{"compound": "Si(110) surface with its remaining dangling bonds terminated by H", "system": "reaction SiHCl3(g) → SiHCl2* + Cl* (dissociative adsorption) at two top atoms that surface each other across a trough (bare Si and bare Si), 1.25 nm² simulation cell", "method": "HSE06-D3(BJ)//r2SCAN+rVV10", "remark": "not checked against measurements", "adsorption energy before reaction, E(adsorbed) − E(separated) [eV]": -0.45, "ΔE_rxn from the separated reactants to the product [eV]": -2.43}